Simulation summary

[GGA-PBEsol] bare Ru(0001), band of the Mo-O stretch of O bonded to Mo and Ru (one mode per cell) at the reacting site after the step MoOCl4 → MoOCl3* + Cl*, 1.0 nm² cell (remark: such values missed their lab check in r2SCAN+rVV10; the product may have lower forms): vibrational frequency in the harmonic approximation = 749 1/cm
[rev-vdW-DF2] otherwise clean Si(001)-2×1, band of the Si-Si stretch of SiH bonded to Ge and two Si (mixed with the motion of the slab's own bonds; one mode per cell) at the reacting site after the step SiH2* → SiH* + H* (bridging neighbouring atoms of two dimers in one row (Si and Ge)), 2.4 nm² cell (remark: the product may have lower forms): vibrational frequency in the harmonic approximation = 466 1/cm
[HSE06 at r²SCAN's lattice] HfZrO4 (Pc), interstitial N, polar orthorhombic phase, Hf and Zr in alternate (001) planes, charge +3, C1 symmetry, local vibrational mode: the highest of 2 (remark: its lab check passed, but had no case like this): vibrational frequency in the harmonic approximation = 1081 1/cm
[HSE06 at r²SCAN's lattice] InGaZnO4 (P2/m), interstitial H next to interstitial O, Ga and Zn ordered in rows, charge -1, C1 but nearly Cs symmetry, local vibrational mode: the highest of 4 found about its light atoms, mainly a stretch of O-H (remark: the defect has a further local mode, which wasn't calculated): vibrational frequency in the harmonic approximation = 3849 1/cm
[PBEsol at r²SCAN's lattice] 4H-carborundum (P6_3mc), H_i–Si_C complex, 4H polytype, charge -1, Cs symmetry, local vibrational mode: the 3rd highest of 3: vibrational frequency in the harmonic approximation = 1282 1/cm
[rev-vdW-DF2] amorphous SiO2 slab bearing 4.1 OH per square nanometer of surface, band of the bend of CH bonded to two C and Hf (the 5th highest in wavenumber of 5 such; 3 modes per cell) at the reacting site before the step O-H* + O-Hf(C5H5)(NMe2)2* → (O)2Hf(C5H5)(NMe2)* + HNMe2 (earlier: HfCp(NMe2)3 binds at O-H and loses NMe2 as HNMe2), 1.5 nm² supercell (remark: such values missed their lab check in r2SCAN+rVV10; one small patch, and a learned potential made the glass): intensity-weighted centroid of the harmonic frequencies = 796 1/cm
[r²SCAN] monoclinic hafnium(IV) oxide, H_i–S_O complex, charge -1, at a 3-fold site of O, C1 symmetry, local vibrational mode: the highest of 3: vibrational frequency in the harmonic approximation = 1613 1/cm, ω_harm (defect H → D) = 1151 1/cm
[ωB97X-D3(BJ)] gaseous IrO2, name: iridium dioxide: harmonic frequency 1 of 3 (lowest to highest) = 90 1/cm, harmonic frequency 2 of 3 (lowest to highest) = 1028 1/cm, harmonic frequency 3 of 3 (lowest to highest) = 1099 1/cm